{"formula": "Cu2WV", "sg": "No. 11", "xc": "DFT (r2SCAN)", "remark": "the magnetic order is undecided", "magnetic moment [μ_B/atom]": 0.00}
{"formula": "MgSO4 (magnesium sulfate)", "sg": "No. 63", "xc": "r2SCAN+rVV10", "magnetic moment [μ_B/atom]": 0.00}
{"formula": "NdScB6H24", "sg": "No. 202", "xc": "r2SCANh", "remark": "4f moments left out", "magnetic moment [μ_B/atom]": 0.00}
{"formula": "Na2C2", "sg": "Immm", "xc": "LAK", "magnetic moment [μ_B/atom]": 0.00}
{"formula": "PbTcNa2", "sg": "No. 123", "xc": "DFT (r2SCAN)", "remark": "the magnetic order is undecided", "magnetic moment [μ_B/atom]": 0.01}
{"formula": "Cu2Te (copper(I) telluride)", "sg": "No. 63", "xc": "r2SCAN+rVV10", "magnetic moment [μ_B/atom]": 0.00}
{"formula": "SrSiF6 (strontium hexafluorosilicate)", "sg": "No. 166", "xc": "DFT (r2SCAN)", "magnetic moment [μ_B/atom]": 0.00}
{"formula": "OsBa2O3N", "sg": "No. 71", "xc": "DFT (r2SCAN)", "remark": "the magnetic order is undecided", "magnetic moment [μ_B/atom]": 0.02}